DFT results

[ωB97M-V//ωB97X-D3(BJ)] gas-phase dissociation MgCl(OiPr)⁻ → MgCl + OiPr⁻ (remark: not checked against measurements): dissociation energy at 0 K = 3.02 eV
[ωB97M-V//ωB97X-D3(BJ)] the gas-phase dissociation MeSO3H⁻ (in loosely held pieces) → CH3SO2 + OH⁻, parent molecule: methanesulfonic acid (remark: not checked against measurements): dissociation energy at 0 K = 2.16 eV
[ωB97M-V//ωB97X-D3(BJ)] gas-phase dissociation Zr(CF3)(OMe)3⁺ (rearranged) → Zr(CF3)(OMe)2 + OCH3⁺ (rearranged) (remark: not checked against measurements): dissociation energy at 0 K = 3.43 eV
[ωB97M-V//ωB97X-D3(BJ)] Pt(PF3)4⁺ → Pt(PF3)3⁺ + PF3 (gas phase) (remark: not checked against measurements): dissociation energy at 0 K = 1.06 eV
[ωB97M-V//ωB97X-D3(BJ)] gas-phase dissociation Al(NMe2)2⁻ → Al(NMe2) + NMe2⁻ (remark: not checked against measurements): dissociation energy at 0 K = 2.62 eV
[ωB97M-V//ωB97X-D3(BJ)] breakup of the free negative ion BFCl2⁻ into BCl2⁻ and F fragments (remark: not checked against measurements): dissociation energy at 0 K = 5.82 eV
[ωB97M-V//ωB97X-D3(BJ)] gas-phase dissociation GaHMe2⁻ → GaHMe + CH3⁻ (remark: not checked against measurements; the ion is at best metastable): dissociation energy at 0 K = 3.08 eV
[ωB97M-V//ωB97X-D3(BJ)] unimolecular decomposition of the isolated FSO3H cation to SO2F + OH⁺, parent molecule: fluorosulfonic acid (remark: not checked against measurements): dissociation energy at 0 K = 4.81 eV
[ωB97M-V//ωB97X-D3(BJ)] gas-phase dissociation AlMe2Br⁻ → AlMe2 + Br⁻ (remark: not checked against measurements): dissociation energy at 0 K = 1.67 eV
[ωB97M-V//ωB97X-D3(BJ)] gas-phase dissociation Si(NMe2)2(NEtMe)⁺ → Si(NMe2)(NEtMe) + NMe2⁺ (remark: not checked against measurements; a ground state's spin is unsure; the ion is taken intact, though it has a lower isomer): dissociation energy at 0 K = 5.95 eV
[ωB97M-V//ωB97X-D3(BJ)] gas-phase dissociation SiH3(OiPr)⁺ → SiH2(OiPr)⁺ + H (remark: not checked against measurements): dissociation energy at 0 K = 0.93 eV
[ωB97M-V//ωB97X-D3(BJ)] gas-phase dissociation InMe2(nPr)⁺ → InMe2⁺ + nPr (remark: not checked against measurements): dissociation energy at 0 K = 0.80 eV